DFT results

1. surface reaction CH3CHCH2(ads) → CH3CHCH(ads) + H(ads) on the Mo/N-terminated (001) plane of β-Mo2N: rev-vdW-DF2 (remark: this method missed its lab check) activation barrier relative to the adsorbed reactant 0.49 eV, transition-state energy relative to the gas-phase reactant -1.03 eV
2. decomposition of adsorbed CH2CCH to adsorbed CH2C and adsorbed CH on the Ru(0001) surface: RPBE//rev-vdW-DF2 activation barrier relative to the adsorbed reactant 0.77 eV
3. loss of one H atom from adsorbed Rh(CH2CHCH2)3 to the Rh(111) surface, leaving Rh(CH2CHCH2)2(CH2CHCH)* and H*, at a NH precoverage of 3.8 per nm², supercell area of 1.57 nm²: rev-vdW-DF2 (remark: this method missed its lab check on clean surfaces' barriers) activation barrier relative to the adsorbed reactant 0.83 eV
4. N2H4* → 2 NH2* on CH2CHCH2-precovered Mo(110) (2.7 CH2CHCH2/nm²), supercell area of 1.12 nm²: optB88-vdW//rev-vdW-DF2 (remark: the same calculation in rev-vdW-DF2 missed its lab check on clean surfaces' barriers) activation barrier relative to the adsorbed reactant 0.10 eV, reverse barrier referenced to the products adsorbed separately 3.14 eV, transition-state destabilisation relative to the clean surface, both energies referenced to the gas (positive = less stable) 0.43 eV
5. SiH3F* → SiH2F* + H* on the Mo/Si-terminated (110) surface of tetragonal MoSi2: r2SCAN+rVV10//rev-vdW-DF2 (remark: the same calculation in rev-vdW-DF2 missed its lab check; it probably has a faster way to split; the top lies below the separated reactants or products) activation barrier relative to the adsorbed reactant 0.04 eV, transition-state energy relative to the gas-phase reactant -1.45 eV
6. the reaction Ir(CH2CHCHCH2)(Cp)* → Ir(Cp)* + CH2CHCHCH2* on Ir(211): rev-vdW-DF2 (remark: this method missed its lab check) activation barrier relative to the adsorbed reactant 0.16 eV, transition-state energy relative to the gas-phase reactant -4.30 eV
7. reaction Ti(N(CH3)2)2(HCl)(NH2)* → Ti(N(CH3)2)2(NH2)* + HCl* on N/Ti-terminated TiN(100): rev-vdW-DF2 (remark: this method missed its lab check; only an estimate, as no saddle converged; a reactant or product has no intact minimum; further bonds break past the saddle) activation barrier relative to the adsorbed reactant 0.21 eV
8. the reaction CH3N(CH3)CH2CHN(CH3)CH3* → CH3N(CH3)CH2CH* + N(CH3)2* on Si-terminated CoSi2(111): RPBE//rev-vdW-DF2 activation barrier relative to the adsorbed reactant 0.51 eV
9. decomposition of adsorbed CH2C to adsorbed CHC and adsorbed H on the nitrogen-terminated (10-11) face of ε-TaN: rev-vdW-DF2 (remark: this method missed its lab check) activation barrier relative to the adsorbed reactant 0.62 eV
10. SiClF2(ads) → SiF2(ads) + Cl(ads) on Si-terminated PtSi(011) (axes b < a < c): RPBE//rev-vdW-DF2 activation barrier relative to the adsorbed reactant 0.67 eV
11. decomposition of adsorbed CHCHCHCHCHCHCC to adsorbed CHCHCHCC and adsorbed CHCHCH on the Cu(111) surface: rev-vdW-DF2 (remark: this method missed its lab check) activation barrier relative to the adsorbed reactant 1.45 eV
12. Al–Cl bond cleavage in Al(N(CH3)2)3Cl* to give Al(N(CH3)2)3* and Cl* on the Al-terminated (100) surface of RuAl: RPBE//rev-vdW-DF2 activation barrier relative to the adsorbed reactant 0.71 eV
13. SiN(C(CH3)(NCH3))(CH3)* → Me-amd* + Si* on Ni(111), Me-amd: N,N'-dimethylacetamidinate: r2SCAN+rVV10//rev-vdW-DF2 (remark: the same calculation in rev-vdW-DF2 missed its lab check) activation barrier relative to the adsorbed reactant 0.36 eV
14. reaction Al(CH3CH(CH2)CH3)(MeCp)* → Al(MeCp)* + CH3CH(CH2)CH3* on Al/Sc-terminated Al3Sc(111): RPBE//rev-vdW-DF2 activation barrier relative to the adsorbed reactant 0.68 eV
15. dissociation step *cyclo[C(CH2CH3)(SiCl2)CHCHCHCH] → *EtC5H4 + *SiCl2 on Ni2Si(100) (δ phase, Ni-terminated, axes b < a < c): r2SCAN+rVV10//rev-vdW-DF2 (remark: the same calculation in rev-vdW-DF2 missed its lab check) activation barrier relative to the adsorbed reactant 1.48 eV
16. CHC(a) → CH(a) + C(a), RhAl(110), Al/Rh termination: r2SCAN+rVV10//rev-vdW-DF2 (remark: the same calculation in rev-vdW-DF2 missed its lab check) activation barrier relative to the adsorbed reactant 2.27 eV